DFT results

compound  space group  system  functional  remark  result
diamond (C)  -  sulfur-boron pair (SC–BC), charge -1, atom: S with 3 C at 1.73 to 1.75 Å and 1 B at 1.75 Å, part of the defect  r²SCAN ΔSCF  such values missed their lab check, which had only other elements; one k-point can split like atoms by about 0.3 eV  S 2p core-level binding energy shift relative to substitutional S on the C site in charge state +2 -6.83 eV; S 2p BE shift due to initial-state effects, relative to the S-on-C defect at q = +2 -6.66 eV; final-state relaxation contribution to the S 2p BE shift (reference: S on the C sublattice at charge +2) -0.17 eV
beta-Ga2O3  C2/m, #12  lithium-sulfur pair (Li_i–S_O), charge +1, on the O site with 3 Ga at 1.84 to 1.94 Å, atom: S with 3 Ga at 2.17 to 2.29 Å and 1 O at 2.81 Å, part of the defect  r²SCAN ΔSCF  such values missed their lab check, which had only other elements  S 2p core-level binding energy shift relative to substitutional S on the O site in charge state 0 0.34 eV; S 2p BE shift due to initial-state effects, relative to the S-on-O defect at q = 0 0.34 eV; final-state relaxation contribution to the S 2p BE shift (reference: S on the O sublattice at charge 0) 0.00 eV
zinc blende ZnS  F-43m, #216  titanium at the zinc position (TiZn), charge +2, atom: S with 1 Ti at 2.29 Å and 3 Zn at 2.46 Å, 2.3 Å from the defect  r²SCAN ΔSCF  such values missed their lab check, which had only other elements  S 2p core-electron binding energy shift (ΔCEBE) relative to the pristine lattice 1.10 eV; initial-state contribution to the S 2p core-level shift relative to the perfect crystal 1.29 eV; ΔE_B(S 2p) due to final-state effects (vs. the pristine host) -0.19 eV
monoclinic HfO2  P21/c, #14  titanium-sulfur pair (TiHf–SO), charge +2, on the O site with 3 Hf at 2.04 to 2.14 Å, atom: S with 1 O at 1.68 Å, 1 Ti at 2.33 Å and 5 Hf at 2.71 to 3.33 Å, part of the defect  HSE06 ΔSCF on r²SCAN geometries  such values missed their lab check, which had only other elements  S 2p core-level binding energy shift relative to substitutional S on the O site in charge state 0 3.20 eV
GaAs  -  tin-sulfur pair (SnGa–SAs), charge 0, atom: S with 3 Ga at 2.36 to 2.37 Å, part of the defect  PBEsol ΔSCF on r²SCAN geometries  such values missed their lab check, which had only other elements; one k-point can split like atoms by about 0.3 eV  S 2p core-level binding energy shift relative to substitutional S on the As site in charge state +1 -1.09 eV